Simulation summary

At the rVV10 level, PtTeSe4 (space group #2) shows a shear modulus (VRH average) of 14.03 GPa, a Hill-averaged Young's modulus of 37.40 GPa and a ν_VRH of 0.333.
At the DFT-PBEsol level, a RbAgGaF6(100) slab (space group #5) (8.6 Å thick) shows an electronic DOS in a window of about ±0.2 eV centered on the Fermi energy of 0.584 states/eV per atom.